{"formula": "Pd2Se3", "sg": "R-3m", "xc": "SG4", "remark": "doubtful: it includes the strain energy of another functional's geometry", "energy of formation [eV/atom]": -0.3}